Computed values

Task: estimate the r2SCAN on r2SCAN+rVV10 geometries result for a substrate-free ZrO2 film 6 cation layers thick, cut parallel to the (110) plane of the non-polar Pbcn crystal (indexed on a 5.0 × 5.6 × 5.2 Å cell, bare, held to its symmetry) (remark: not checked against measurements).
Answer: E(parent bulk) − E(monoclinic P21/c bulk) 125.9 meV per cation